Computed values

With HSE, we obtain for Si on Hf's site next to a vacancy of O in HfO2 [Pca21] (in its lowest form at each charge) (remark: the supercell may bias an open shell's anisotropy; not checked against measurements) a shift of the defect formation energy on -1.5% hydrostatic volume change, q = +1, Fermi level pinned at the valence band maximum of -212 meV, a formation enthalpy change of the defect in charge state +1 with -2% equibiaxial strain in the (001) plane, Fermi energy at the valence-band edge of -272 meV, a strain-induced shift in formation energy for charge state q = +1 with EF at the valence band maximum, uniaxial stress along [100], ε = -1% of 25 meV and a strain-induced shift in formation energy for charge state q = +1 with EF at the valence band maximum, uniaxial stress along [100], ε = +1% of -51 meV.
Calculations on YCuPb [P63mc, No. 186] (at the r2SCAN equilibrium geometry) with r²SCAN yield an areal ballistic conductance for transport normal to the (0001) plane of 0.0673 ×10¹⁵ S/m², an areal ballistic conductance for transport normal to the (10-10) plane of 0.109 ×10¹⁵ S/m², an areal ballistic conductance for transport normal to the (11-20) plane of 0.112 ×10¹⁵ S/m² and an areal ballistic conductance for transport normal to the (10-11) plane of 0.102 ×10¹⁵ S/m².
Calculations on a Ga atom (bonded to 4 O at 1.80 to 1.89 Å) in amorphous indium gallium zinc oxide with an atomic ratio of In:Ga:Zn = 2:2:1 (melt-quench model no. 8, without defects) with r²SCAN (remark: such values missed their lab check; a learned potential made the glass) yield a NQCC C_Q for Ga-71 of 20.2 MHz and a quadrupolar asymmetry parameter ηQ of 0.42.
With rev-vdW-DF2, we obtain for SiBrN(CH3)2* → N(CH3)2* + SiBr* on Si-terminated C54-TiSi2(111) (remark: not checked against measurements) a reaction energy at infinite separation of the adsorbed species of 0.13 eV.
With BEEF-vdW on rescaled rev-vdW-DF2 geometries, we obtain for substitutional Mg at a site 4.5 Å below the Ti(0001) surface (remark: the same calculation in rev-vdW-DF2 missed its lab check on pure metals; magnetic, but relaxed without spin) a Mg_Ti defect formation energy with chemical potentials from solid Mg and solid Ti of 0.43 eV.
Calculations on LaCuSi [P63/mmc, No. 194] (at the r2SCAN equilibrium geometry) with LAK + Boltzmann transport with a constant relaxation time (remark: the same calculation in r2SCAN missed its lab check on Hall coefficients for a constant mean free path; the mean Hall coefficient's sign depends on the scattering that is assumed; so anisotropic that a polycrystal's value can lie far from the mean) yield a low-field ordinary Hall constant at 295 K for a field applied along the a direction (positive if hole-like) of 8.57 ×10⁻¹⁰ m³/C, an ordinary part of the weak-field Hall coefficient at 295 K for H//c (RH < 0 if electron-like) of 23.2 ×10⁻¹⁰ m³/C and an ordinary Hall effect (OHE) coefficient averaged over orientations at 295 K (weak field, negative for electrons) of 13.4 ×10⁻¹⁰ m³/C.
With DD-RSH-CAM, we obtain for B substituting for O in WO3 [P21/c, No. 14] (4e site, 2-fold W coordination, ⟨d⟩ = 1.91 Å) (remark: a lower state may be missing; a less sure level; may be too shallow; an unsure finite-size correction) an ε(+5/+4) − Ev of 3.19 eV and an Ec − ε(+5/+4) of 0.68 eV.
With LAK ΔSCF on r2SCAN geometries, we obtain for a Zn atom (neighbours O at 1.86, 1.95, 1.98 and 2.19 Å; nearest metal Zn at 2.85 Å) in amorphous indium gallium zinc oxide with an atomic ratio of In:Ga:Zn = 3:1:2 (melt-quench model no. 7, without defects) (remark: not checked against measurements; a learned potential made the glass) a Zn 2p core-level binding energy shift relative to the Zn average in the defect-free film of -0.12 eV.